{"formula": "Q³ α-cristobalite SiO₂(101) surface (4.9 SiOH nm⁻²)", "case": "band of the Si-O stretch of O bonded to Ga and Si (mixed with the Ga-O stretch of O bonded to Ga and Si; one mode per cell) at the reacting site after the step Ga-O-H* + HfCl4 → Ga-O-HfCl3* + HCl (earlier: GaMe3 binds at O-H and loses Me as CH4, then H2O replaces the grafted group's Me with OH, releasing CH4 (twice)), slab model with a cell area of 1.6 nm²", "xc": "r²SCAN+rVV10", "remark": "the product may have lower forms", "mean length of the stretching bonds [Å]": 1.592, "Cartesian force constant between the bond's two atoms (along the bond) [eV/Å²]": 31.3, "share of the named motion in the band [%]": 59}